Calculations on Hf2ZrPt3Ni3Zn3 (space group Imm2, #44) with SG4 (remark: doubtful: the cell and its end members may not have kept one structure) yield a HfPtNiZn–ZrPtNiZn mixing energy (F-43m endmembers as reference) of -0.050 meV/atom.